{"compound": "Ca₂CrOsO₆", "space_group": "R3", "method": "r²SCAN", "heat of formation [eV atom⁻¹]": -2.34}
{"compound": "Be₅B₁₂", "space_group": "R3m", "method": "r2SCANh", "volume per atom [Å³ per atom]": 7.5}
{"compound": "Ca2CrSnO6", "space_group": "P21/c", "method": "PBE", "heat of formation [eV atom⁻¹]": -2.27}
{"compound": "Fe(OH)Cl", "space_group": "Cc", "method": "r2SCAN+U", "volumetric mass density [g/cm^3]": 3.38, "ΔE vs. competing phases [meV atom⁻¹]": 53}
{"compound": "K₂HfF₆", "space_group": "P4/mnc", "method": "r2SCAN+rVV10", "calculated energy band gap [eV]": 7.99}
{"compound": "CaPdH₂", "space_group": "P4/mmm", "method": "r2SCANh", "volumetric mass density [g/cm^3]": 5.13, "ΔE vs. competing phases [meV atom⁻¹]": 16}
{"compound": "LiFeScS3", "space_group": "Cmc21", "method": "r2SCAN+rVV10", "maximum atomic magnetic moment μ_max [μB]": 3.18, "saturation magnetisation μ_0M_s [T]": 0.00, "energy advantage of parallel spin alignment over the best alternative arrangement [meV per magnetic atom]": -57}
{"compound": "AuCrSe2", "space_group": "P63/mmc", "method": "r²SCAN", "volume per atom [Å³ per atom]": 22.5}
{"compound": "Rb4PdSn4", "space_group": "C2/c", "method": "PBE", "volumetric mass density [g/cm^3]": 4.27, "E_coh [eV atom⁻¹]": 2.50}
{"compound": "Pr2NiMnO6", "space_group": "P21/c", "method": "r²SCAN", "volume per atom [Å³ per atom]": 11.5}
{"compound": "NdVO3", "space_group": "Pnma", "system": "transition: Néel", "method": "r2SCAN+U fit to orders", "T_N^MF (total-energy mapping) [K]": 131, "θCW (fit to energies of magnetic configurations) [K]": -4, "spin-wave bandwidth from exchange constants fitted to magnetic orderings [meV]": 51, "spin-wave speed c from a spin model fitted to the energies of magnetic orderings [km s⁻¹]": 10.9}
{"compound": "KCrI2F2", "space_group": "P-62m", "method": "r2SCAN+U", "volumetric mass density [g/cm^3]": 3.99, "ΔE vs. competing phases [meV atom⁻¹]": 67}
{"compound": "GdNi₁₂B₆", "space_group": "R3̄m", "method": "r²SCAN", "magnetization M [μB per atom]": 0.00}
{"compound": "Th₃NbSn₄Ge", "space_group": "P3̄1m", "method": "r²SCAN", "volumetric mass density [g/cm^3]": 9.51, "ΔE vs. competing phases [meV atom⁻¹]": 68, "E_coh [eV atom⁻¹]": 5.13, "Fermi-level density of states [per eV per atom]": 0.50}
{"compound": "KCu₂Sb₂", "space_group": "I4/mmm", "method": "r2SCAN+rVV10", "volumetric mass density [g/cm^3]": 5.88, "ΔE vs. competing phases [meV atom⁻¹]": 58, "E_coh [eV atom⁻¹]": 3.13, "Fermi-level density of states [per eV per atom]": 0.25}
{"compound": "MgRu₂Sn", "space_group": "Fm3̄m", "method": "r²SCAN", "volumetric mass density [g/cm^3]": 9.22, "ΔE vs. competing phases [meV atom⁻¹]": 41, "E_coh [eV atom⁻¹]": 4.51, "Fermi-level density of states [per eV per atom]": 0.84}
{"compound": "BaTa₂O₅F₂", "space_group": "I4/mmm", "method": "r2SCAN+rVV10", "heat of formation [eV atom⁻¹]": -3.35}
{"compound": "SbO2F", "space_group": "Cmc21", "method": "r2SCAN+rVV10", "volumetric mass density [g/cm^3]": 5.82, "E_coh [eV atom⁻¹]": 4.10}
{"compound": "TiCr2H6", "space_group": "Immm", "system": "no spin", "method": "r²SCAN", "volume per atom [Å³ per atom]": 6.1}
{"compound": "Cs₂AuRhI₆", "space_group": "Fm3̄m", "method": "r2SCAN+rVV10", "heat of formation [eV atom⁻¹]": -0.80}
{"compound": "LiGaAsCl7", "space_group": "P63mc", "method": "HSE06", "calculated energy band gap [eV]": 5.05}
{"compound": "U₄HfN₅", "space_group": "I4/mmm", "method": "r²SCAN", "magnetization M [μB per atom]": 0.00}
{"compound": "CaMn2Sb2", "space_group": "P-3m1", "method": "r2SCAN+rVV10", "volumetric mass density [g/cm^3]": 5.03, "E_coh [eV atom⁻¹]": 3.57}
{"compound": "Tl₄Pb₃Se₅", "space_group": "R3̄m", "method": "r2SCAN+rVV10", "volume per atom [Å³ per atom]": 30.7}